Q: What does r²SCAN+U+rVV10 give for Mn₂TeO₃Br₂ in P2₁/m, no. 11?
A: The calculated E_gap is 3.0 eV.